First-principles data

When Sn₁₀PtPd₄ in R3̄m is calculated with r²SCAN, the product of resistivity and electron mean free path along the least favourable axis is 18.8 ×10⁻¹⁶ Ω m².

When Nb₃FeS₆ in P6₃22 is calculated with r²SCAN, the product of resistivity and electron mean free path along the least favourable axis is 144 ×10⁻¹⁶ Ω m².

When PbPdYb in P6̄2m is calculated with r²SCAN, the product of resistivity and electron mean free path along the least favourable axis is 21.4 ×10⁻¹⁶ Ω m².

We ran r²SCAN on PdPuPH in P6̄m2 and found that its product of resistivity and electron mean free path along the least favourable axis is 66.6 ×10⁻¹⁶ Ω m² and its spin polarization of the current is 64 %.

When ZrCuBa₂S₅ in Cmc2₁ is calculated with r²SCAN+rVV10, the product of resistivity and electron mean free path along the least favourable axis is 721 ×10⁻¹⁶ Ω m².

When Zn₈CuPd₂ in P1̄ is calculated with r²SCAN, the product of resistivity and electron mean free path along the least favourable axis is 12.1 ×10⁻¹⁶ Ω m².

When Pd3Pt2Cu3 in Immm is calculated with r²SCAN, the product of resistivity and electron mean free path along the least favourable axis is 11.4 ×10⁻¹⁶ Ω m².

When Ni₁₅Mn₄Sb in P4/mmm is calculated with r²SCAN, the product of resistivity and electron mean free path along the least favourable axis is 21.2 ×10⁻¹⁶ Ω m² and the spin polarization of the current is 66 %.

We ran r²SCAN on Hf₄GeAs₇ in Pm and found that its product of resistivity and electron mean free path along the least favourable axis is 210 ×10⁻¹⁶ Ω m².

When In₄Pd₂Dy₅ in Pbam is calculated with r²SCAN, the product of resistivity and electron mean free path along the least favourable axis is 44.6 ×10⁻¹⁶ Ω m².

We ran r²SCAN on Au₂IrSc₃ in P4/mmm and found that its product of resistivity and electron mean free path along the least favourable axis is 16.8 ×10⁻¹⁶ Ω m².

We ran r²SCAN+rVV10 on SnLa₆Se₃S₂ in C2/m and found that its product of resistivity and electron mean free path along the least favourable axis is 30.7 ×10⁻¹⁶ Ω m².